Computed values

rev-vdW-DF2 gives CH3CH2CH2CH3* on Ir(100) a C-C bond length within the adsorbate of 1.52 Å and a C-H bond length within the adsorbate of 1.15 Å.